First-principles data

## BaSb2As2O11 (space group R-3m)
HSE06 hybrid DFT results
V/N: 15.5 Å³ per atom

## Ca4BiSe2I (space group I4/mmm)
DFT (PBEsol) results
V/N: 29.2 Å³ per atom

## CsKRb2Li4Te4 (space group I4mm)
optPBE-vdW results
V/N: 33.0 Å³ per atom

## Co2FeAl (space group P4/mmm)
PET-OMat-S (machine-learned potential) results
V/N: 11.5 Å³ per atom